Computed values

| compound | symmetry | system | theory | remark | result | lab value |
|---|---|---|---|---|---|---|
| IrKS2 | P3m1 | - | DFT-PBEsol | - | mh* (harmonic average over directions) 0.962 m_0 | - |
| Zn2Au3 | C2/m | - | DFT (LDA) | - | average DOS within approximately ±0.4 eV of the Fermi level 0.247 states/eV per atom | - |
| Heusler SnPd2Hf | - | - | DFT-HSE06 | - | V/N 17.6 A^3/atom | - |
| YRu | P63/mmc | - | DFT-PBEsol | - | average DOS within approximately ±0.2 eV of the Fermi level 0.429 states/eV per atom; average Fermi velocity 6.449 10⁵ m/s; modulus of rigidity (Hill average) 41.52 GPa; polycrystalline Young's modulus (Hill) 110.6 GPa; elastic constant C11 149.0 GPa; elastic constant C12 73.03 GPa | - |
| AlB2P3 | P3m1 | - | PET-OMAD-S (machine-learned potential) | - | V/N 14.2 A^3/atom | - |
| Al6Cu2Pt3Ru | I4mm | - | DFT-PBEsol | - | average DOS within approximately ±0.4 eV of the Fermi level 0.332 states/eV per atom; Γ-point frequency of the computational cell's topmost phonon branch 360.0 cm⁻¹ | - |
| full-Heusler Co2MnGe | - | +0.8% uniaxial deformation along [111] | DFT-r2SCAN | - | unit-cell edge length a 5.694 Å; ρ 8.832 g/cc; ⟨dNN⟩ 2.460 Å; shortest Mn nearest-neighbour distance 2.461 Å; distance from manganese to the furthest atom in its first coordination sphere 2.479 Å; average lateral strain -0.175 % | unstrained Co2MnGe (L2_1 Heusler, Fm-3m): a = 5.74 Å |
| AlBNP | Pmc21 | - | DFT-PBEsol | - | modulus of rigidity (Hill average) 84.79 GPa; polycrystalline Young's modulus (Hill) 217.8 GPa; Poisson's ratio (Voigt–Reuss–Hill average) 0.284; longitudinal sound velocity vl (polycrystalline) 9.712 km/s; polycrystalline transverse sound velocity 5.331 km/s | - |
| Bi5SbWO12 | P1 | (010) plane strained biaxially by +1.5% | CHGNet 0.3.0 (machine-learned potential) | - | V/N 16.2 A^3/atom | - |
| ZnNiPtTi | I-4m2 | - | DFT-HSE06 | - | calculated energy gap 0.00 eV | - |
| ordered Mo2BSn0.5Ge0.5 | P-6m2 | - | PET-MAD-S 1.6 (machine-learned potential) | without LO-TO splitting | highest-frequency Γ mode without LO–TO splitting 678 cm⁻¹ | - |
| AlTaSi | P3212 | - | DFT-r2SCAN | - | average DOS within approximately ±0.2 eV of the Fermi level 0.409 states/eV per atom | - |
| L12 NiPt3 | Pm-3m | - | DFT-PBEsol | doubtful | magnetic moment per atom 0.25 μB/atom | - |
| InNi2Zr | Fm-3m | constrained to the TiNi2In lattice | DFT (LDA) | - | magnetic moment per atom 0.00 μB/atom | - |
| K2PI5 | I4mm | - | DFT-PBEsol | - | ε∞ (isotropic average) 5.007; long-wavelength refractive index n∞ averaged over polarisation directions 2.238; birefringence Δn (ne − no) -0.355 | - |
| GaNbO4 (gallium niobate) | C2/m | - | DFT-HSE06 | - | calculated energy gap 5.13 eV | - |